Simulation summary

[rev-vdW-DF2] step (CH3)2NNH2* → N(CH3)2* + NH2* on the (0001) surface of ruthenium precovered with 1.9 (Cp) per nm², 1.59 nm² cell: length of the breaking N-N bond at the TS = 1.86 angstrom, imaginary frequency of the transition state (magnitude, rigid slab) = 397 cm⁻¹, total net Bader charge of the adsorbed species in the TS geometry = -0.13 e, ZPE(TS) − ZPE(reactant state) = -0.09 eV